Relaxed structures from a DFT study of these cases:
- the Cl-O pair (Cl on Mo's site and interstitial O) in Mo (Im-3m); 108-site supercell
- Cl on Mo's site in Mo (Im-3m); 108-site supercell
- interstitial O in Mo (Im-3m); 108-site supercell

They can include metastable forms, forms that only their symmetry keeps from distorting, and reference structures, such as a clean host or a free molecule. Many lattices were held, and may come from another functional. Learned potentials proposed many of the starting structures, and made any amorphous part.

A supercell with Cl in place of Mo and interstitial O (1 Cl, 107 Mo and 1 O atoms), relaxed in r2SCAN:
109
Lattice="0 -9.4647 -9.4647 9.4647 -9.4647 0 -9.4647 -9.4647 0" pbc="T T T"
Mo -3.145 -22.119 -9.455
Mo -0.01 -22.119 -9.455
Cl -1.577 -24.633 -7.887
Mo 1.643 -23.658 -7.887
O -1.577 -22.269 -7.887
Mo -4.731 -20.497 -7.887
Mo 1.577 -20.497 -7.887
Mo 4.729 -20.514 -7.887
Mo -1.577 -20.283 -7.887
Mo 7.887 -17.522 -7.887
Mo -7.87 -17.369 -7.887
Mo 4.715 -17.369 -7.887
Mo -4.731 -17.341 -7.887
Mo -1.577 -17.278 -7.887
Mo 1.576 -17.341 -7.887
Mo -4.729 -14.195 -7.887
Mo -1.577 -14.183 -7.887
Mo 1.574 -14.195 -7.887
Mo 4.666 -14.193 -7.887
Mo -1.577 -11.079 -7.887
Mo 1.581 -11.049 -7.887
Mo -0.01 -22.119 -6.32
Mo -3.162 -18.908 -6.303
Mo 0.007 -18.908 -6.303
Mo 3.152 -18.932 -6.31
Mo -6.299 -15.779 -6.305
Mo -3.156 -15.763 -6.309
Mo 0.001 -15.763 -6.309
Mo 3.144 -15.779 -6.305
Mo 6.253 -15.773 -6.253
Mo 6.32 -12.654 -6.32
Mo -6.31 -12.614 -6.306
Mo -3.158 -12.623 -6.306
Mo 0.003 -12.623 -6.306
Mo 3.155 -12.614 -6.306
Mo -3.163 -9.483 -6.302
Mo 0.008 -9.483 -6.302
Mo 3.158 -9.467 -6.31
Mo 0.057 -6.308 -6.253
Mo -1.577 -20.497 -4.733
Mo 1.566 -20.521 -4.744
Mo -4.74 -17.357 -4.724
Mo 1.585 -17.357 -4.724
Mo -1.577 -17.341 -4.734
Mo 4.727 -17.35 -4.727
Mo -7.893 -14.19 -4.739
Mo -4.739 -14.195 -4.726
Mo -1.577 -14.195 -4.736
Mo 1.584 -14.195 -4.726
Mo 4.739 -14.19 -4.739
Mo 7.887 -14.193 -4.666
Mo 4.744 -11.056 -4.744
Mo -4.744 -11.04 -4.72
Mo -1.577 -11.049 -4.729
Mo 1.589 -11.04 -4.72
Mo -1.577 -7.904 -4.715
Mo 1.582 -7.885 -4.727
Mo -0.001 -18.932 -3.158
Mo -3.16 -15.779 -3.166
Mo 0.005 -15.779 -3.166
Mo 3.155 -15.774 -3.155
Mo -9.46 -12.614 -3.155
Mo -6.31 -12.618 -3.155
Mo -3.159 -12.614 -3.155
Mo 0.004 -12.614 -3.155
Mo 3.155 -12.618 -3.155
Mo 6.306 -12.614 -3.155
Mo -6.31 -9.467 -3.155
Mo -3.154 -9.467 -3.152
Mo -0.001 -9.467 -3.152
Mo 3.155 -9.467 -3.155
Mo 6.31 -9.467 -3.158
Mo 3.155 -6.309 -3.155
Mo -3.16 -6.314 -3.144
Mo 0.005 -6.314 -3.144
Mo -1.577 -17.369 -1.594
Mo 1.582 -17.35 -1.582
Mo -4.726 -14.19 -1.571
Mo -1.577 -14.193 -1.643
Mo 1.571 -14.19 -1.571
Mo 4.726 -14.195 -1.584
Mo -4.721 -11.056 -1.566
Mo 1.566 -11.056 -1.566
Mo -7.875 -11.04 -1.589
Mo -1.577 -11.032 -1.577
Mo 4.72 -11.04 -1.589
Mo 7.887 -11.049 -1.581
Mo -4.74 -7.892 -1.585
Mo -1.577 -7.877 -1.576
Mo 1.585 -7.892 -1.585
Mo 4.727 -7.885 -1.582
Mo -1.577 -4.73 -1.574
Mo 1.584 -4.73 -1.584
Mo 0.057 -15.773 -0.057
Mo 6.253 -6.308 -0.057
Mo -6.31 -12.614 -0.004
Mo 3.155 -12.614 -0.004
Mo 6.306 -12.623 -0.003
Mo -6.307 -9.467 0.001
Mo 3.152 -9.467 0.001
Mo 6.302 -9.483 -0.008
Mo -3.162 -9.444 -0.007
Mo 0.007 -9.444 -0.007
Mo -6.299 -6.314 -0.005
Mo -3.156 -6.298 -0.001
Mo 0.001 -6.298 -0.001
Mo 3.144 -6.314 -0.005
Mo 0.003 -3.158 -0.003
Mo 0.008 -0.019 -0.008

A supercell with Cl in place of Mo and interstitial O (1 Cl, 107 Mo and 1 O atoms), relaxed in r2SCAN:
109
Lattice="0 -9.4647 -9.4647 9.4647 -9.4647 0 -9.4647 -9.4647 0" pbc="T T T"
Mo 0.02 -25.237 -9.458
Mo -3.517 -22.089 -9.457
Mo 0.362 -22.089 -9.457
Mo -6.332 -18.92 -9.463
Mo 3.177 -18.92 -9.463
Mo 6.29 -15.772 -9.458
Mo -3.12 -12.62 -9.462
Mo -0.035 -12.62 -9.462
Mo 1.688 -23.647 -7.883
Mo -4.78 -20.495 -7.874
Mo -1.577 -20.506 -7.89
Mo 1.625 -20.495 -7.874
Mo 4.758 -20.501 -7.883
Mo -4.728 -17.355 -7.882
Mo -1.577 -17.366 -7.885
Mo 1.574 -17.355 -7.882
Mo 7.887 -17.425 -7.905
Mo -7.884 -17.348 -7.882
Mo 4.729 -17.348 -7.882
Mo -4.7 -14.206 -7.881
Mo -1.577 -14.203 -7.884
Mo 1.545 -14.206 -7.881
Mo 4.621 -14.183 -7.883
Mo -1.577 -11.038 -7.881
Mo 1.551 -11.036 -7.883
Cl -1.577 -24.053 -7.784
Mo 0 -25.225 -6.311
Mo 0.03 -22.089 -6.295
Mo -3.145 -18.937 -6.318
Mo -0.01 -18.937 -6.318
Mo 3.157 -18.923 -6.306
Mo -6.302 -15.786 -6.299
Mo -3.151 -15.783 -6.302
Mo -0.004 -15.783 -6.302
Mo 3.147 -15.786 -6.299
Mo 6.31 -15.761 -6.311
Mo -6.274 -12.615 -6.303
Mo -3.145 -12.617 -6.304
Mo -0.01 -12.617 -6.304
Mo 3.119 -12.615 -6.303
Mo 6.279 -12.624 -6.295
Mo -3.156 -9.459 -6.299
Mo 0.002 -9.459 -6.299
Mo 3.152 -9.458 -6.306
Mo -1.577 -20.515 -4.745
Mo 1.562 -20.519 -4.748
Mo -4.738 -17.365 -4.725
Mo -1.577 -17.355 -4.732
Mo 1.583 -17.365 -4.725
Mo 4.726 -17.352 -4.73
Mo -7.887 -14.203 -4.738
Mo -4.729 -14.206 -4.731
Mo -1.577 -14.2 -4.728
Mo 1.575 -14.206 -4.731
Mo 4.733 -14.203 -4.738
Mo 7.887 -14.162 -4.679
Mo 4.747 -11.054 -4.748
Mo -4.74 -11.035 -4.724
Mo -1.577 -11.043 -4.725
Mo 1.585 -11.035 -4.724
Mo -1.577 -7.888 -4.727
Mo 1.584 -7.887 -4.73
Mo -3.145 -18.92 -3.166
Mo -0.01 -18.92 -3.166
Mo 3.15 -18.922 -3.161
Mo 3.159 -15.775 -3.161
Mo -6.332 -12.619 -3.164
Mo -3.181 -12.617 -3.172
Mo 0.026 -12.617 -3.172
Mo 3.177 -12.619 -3.164
Mo -3.15 -9.465 -3.154
Mo -0.005 -9.465 -3.154
Mo 3.16 -9.457 -3.161
Mo -3.156 -6.32 -3.16
Mo 0.001 -6.32 -3.16
Mo 3.151 -6.31 -3.161
Mo -3.148 -15.77 -3.148
Mo -0.007 -15.77 -3.148
Mo 6.312 -12.613 -3.148
Mo 9.462 -12.613 -3.148
Mo -1.577 -17.34 -1.574
Mo 1.57 -17.342 -1.575
Mo -4.776 -14.211 -1.588
Mo -1.577 -14.171 -1.629
Mo 1.621 -14.211 -1.588
Mo 4.756 -14.206 -1.583
Mo -7.907 -11.03 -1.593
Mo -4.769 -11.04 -1.579
Mo -1.577 -11.033 -1.586
Mo 1.614 -11.04 -1.579
Mo 4.752 -11.03 -1.593
Mo 7.887 -11.037 -1.582
Mo -4.737 -7.897 -1.584
Mo -1.577 -7.897 -1.574
Mo 1.582 -7.897 -1.584
Mo 4.739 -7.878 -1.575
Mo -1.577 -4.741 -1.581
Mo 1.554 -4.741 -1.583
O -1.577 -12.545 -0.1
Mo -0.002 -18.928 -0.008
Mo 3.289 -12.609 -0.01
Mo -3.178 -9.455 0
Mo 0.023 -9.455 0
Mo 6.312 -9.464 -0.008
Mo -6.284 -6.317 -0.004
Mo -3.146 -6.318 -0.001
Mo -0.008 -6.318 -0.001
Mo 3.129 -6.317 -0.004
Mo 3.02 -3.145 -0.01

A supercell with Cl in place of Mo and interstitial O (1 Cl, 107 Mo and 1 O atoms), relaxed in r2SCAN:
109
Lattice="0 -9.4647 -9.4647 9.4647 -9.4647 0 -9.4647 -9.4647 0" pbc="T T T"
Mo 6.307 -18.937 -9.445
Mo 3.147 -15.777 -9.445
Mo 6.468 -15.616 -9.05
Mo 1.597 -23.651 -7.908
Mo -4.733 -20.509 -7.888
Mo -1.567 -20.488 -7.908
Mo 1.573 -20.511 -7.887
Mo 4.729 -20.506 -7.884
Mo -7.89 -17.353 -7.888
Mo -4.739 -17.359 -7.9
Mo -1.577 -17.362 -7.901
Mo 1.578 -17.356 -7.884
Mo 7.928 -17.443 -7.86
Mo 4.736 -17.348 -7.87
Mo -4.743 -14.197 -7.901
Mo -1.578 -14.198 -7.908
Mo 1.568 -14.197 -7.887
Mo 4.641 -14.157 -7.86
Mo -1.577 -11.052 -7.887
Mo 1.576 -11.044 -7.881
Cl -1.732 -23.816 -7.512
Mo -3.157 -15.777 -6.411
Mo 0.023 -22.061 -6.291
Mo 3.156 -22.077 -6.315
Mo -3.16 -18.941 -6.325
Mo 0.008 -18.928 -6.315
Mo 3.151 -18.933 -6.32
Mo -6.322 -15.78 -6.325
Mo 0.006 -15.775 -6.33
Mo 3.148 -15.784 -6.288
Mo 9.452 -15.763 -6.308
Mo -3.155 -12.614 -6.33
Mo 0.006 -12.613 -6.321
Mo 3.141 -12.608 -6.302
Mo 6.321 -12.632 -6.308
Mo -3.164 -9.472 -6.288
Mo 0.011 -9.478 -6.302
Mo 3.147 -9.472 -6.321
Mo 6.283 -15.801 -6.194
Mo 1.561 -20.523 -4.754
Mo -4.747 -17.367 -4.759
Mo -1.569 -17.361 -4.768
Mo -4.741 -14.188 -4.768
Mo -1.565 -14.185 -4.78
Mo -1.578 -20.511 -4.737
Mo 1.575 -17.366 -4.725
Mo 4.715 -17.369 -4.703
Mo -7.891 -14.197 -4.737
Mo 1.575 -14.2 -4.734
Mo 4.722 -14.19 -4.709
Mo -4.746 -11.044 -4.725
Mo -1.58 -11.045 -4.734
Mo 1.578 -11.042 -4.725
Mo 4.732 -11.044 -4.737
Mo -1.571 -7.898 -4.709
Mo 1.575 -7.888 -4.737
Mo 7.904 -14.18 -4.624
Mo -3.144 -15.763 -3.455
Mo -3.149 -18.939 -3.178
Mo -0.01 -18.924 -3.152
Mo -6.32 -15.768 -3.178
Mo 0.001 -15.772 -3.174
Mo -6.304 -12.63 -3.152
Mo -3.152 -12.618 -3.174
Mo -0.006 -12.625 -3.166
Mo 3.147 -12.612 -3.152
Mo -6.317 -9.472 -3.155
Mo 0.008 -9.473 -3.152
Mo 3.146 -15.769 -3.148
Mo -9.454 -12.609 -3.14
Mo 6.302 -12.609 -3.145
Mo -3.15 -9.474 -3.148
Mo 3.159 -9.46 -3.148
Mo -3.162 -6.317 -3.132
Mo 0.011 -6.318 -3.145
Mo -1.581 -17.366 -1.57
Mo 1.561 -17.339 -1.571
Mo -4.747 -14.201 -1.57
Mo 1.578 -14.199 -1.58
Mo 4.729 -14.2 -1.575
Mo -1.53 -14.15 -1.59
Mo -4.719 -11.058 -1.571
Mo 1.568 -11.052 -1.567
Mo -7.881 -11.036 -1.588
Mo -1.579 -11.041 -1.58
Mo 4.722 -11.038 -1.581
Mo 7.881 -11.041 -1.576
Mo -4.747 -7.902 -1.579
Mo -1.58 -7.891 -1.575
Mo 1.582 -7.898 -1.581
Mo 4.71 -7.909 -1.566
Mo -1.578 -4.733 -1.571
Mo 1.578 -4.739 -1.576
O -3.277 -15.896 -1.497
Mo 0.002 -18.94 -0.019
Mo 0.03 -15.79 -0.007
Mo -6.321 -12.618 -0.019
Mo -3.17 -12.59 -0.007
Mo 0.008 -12.612 -0.024
Mo 3.16 -12.613 -0.007
Mo 6.31 -12.614 -0.008
Mo -6.316 -9.471 -0.003
Mo -3.159 -9.46 -0.009
Mo 0.007 -9.46 -0.007
Mo 3.157 -9.463 -0.001
Mo -6.306 -6.314 -0.009
Mo -3.157 -6.311 -0.027
Mo 0.006 -6.31 -0.008
Mo 0.004 -3.151 -0.008
